Calculated properties

According to HSE06, Rb₂Pb₄O₇ in P1̄, no. 2 (temperature: 300) has a κ_L,c (300 K, BTE, HSE06) of 1.01 W/mK. According to HSE06, BaAu₂GeSe₄ in I222, no. 23 (temperature: 300) has a κ_L,c (300 K, BTE, HSE06) of 0.60 W/mK. According to HSE06, OsSn in P2₁3, no. 198 (temperature: 300) has a κ_L,c (300 K, BTE, HSE06) of 5.70 W/mK. At the HSE06 level, CaAgAs in Pnma, no. 62 (temperature: 300) shows a κ_L,c (300 K, BTE, HSE06) of 1.20 W/mK.